Calculated properties

formula; space group; system; method; remark; result
RuCuAl4; P4/mmm; -; DFT-r2SCAN; doubtful: the k-mesh, or the interpolation on it, may be too coarse; average DOS within approximately ±0.2 eV of the Fermi level 0.316 states/eV per atom
GeSi5N8; I-4; +1.5% uniaxial strain along [110]; GFN1-xTB (tight binding); -; "strain energy Es 2.035 meV/atom; σ_uniaxial (tensile > 0) 4.112 GPa"
Sn3GeO8; I-42m, tetragonal; +2.4% biaxial strain in the (001) plane, other dimensions held; rigid-ion Morse (force field); -; "strain energy Es 21.64 meV/atom; average in-plane normal stress (+ tensile, − compressive) 12.18 GPa"
PbSn2O3; P21/m, monoclinic; -; DFT-PBE; -; heat of formation -1.2 eV/atom
Al4P3As; Pm, monoclinic; -0.75% biaxial strain in the (100) plane; DFT-PBEsol; -; "directional harmonic mean hole mass ⟨1/mh*⟩⁻¹ 0.444 m_e; strain energy Es 1.255 meV/atom; average in-plane normal stress (+ tensile, − compressive) -1.231 GPa"
layered LiNbO2; -; -0.5% biaxial strain in the (0001) plane; DFT-PBE; -; "strain energy Es 0.929 meV/atom; average in-plane normal stress (+ tensile, − compressive) -2.626 GPa"
HfTiMo2Si8; Pm, monoclinic; -; r2SCAN+rVV10; doubtful: it includes the strain energy of another functional's geometry; heat of formation -0.3 eV/atom
SnZnS2; Cm; -; PBE+D3(BJ); -; calculated energy band gap 1.1 eV